Computed values

Compound & Case & Functional & Remark & Result \\
\hline
cassiterite (SnO$_{2}$) & Au$_{Sn}$, charge -1, spin 1, about D2h symmetry, nucleus: Sn with 6 O at 2.02 to 2.08 Å, 3.73 Å from the atom with the most spin, mean of 4 alike & HSE & the ground state is unsure; the isotropic part lacks core polarization & principal ¹¹⁹Sn hyperfine value (smallest in size) -43.4 MHz; principal ¹¹⁹Sn hyperfine value (middle in size) -43.4 MHz; principal ¹¹⁹Sn hyperfine value (largest in size) -53.3 MHz \\
hydroxylated monoclinic HfO$_{2}$(-111) slab carrying 2.3 bridging and 2.3 terminal OH groups per square nanometer & those unreacted O-H bonds that were held in place (2 per cell) around the step O-H* + TaCl5 → O-TaCl4* + HCl, cell covering 1.3 square nanometres & finite-field PBEsol & not checked against measurements; the product may have lower forms; each bond is taken as a local mode & summed infrared intensity of their stretches (after the step, field normal to the surface) 19 km/mol \\